Computed values

Task: estimate the DFT-PBEsol result for In3Ga2AlP2As4 [P1, No. 1].
Answer: compression modulus 66 GPa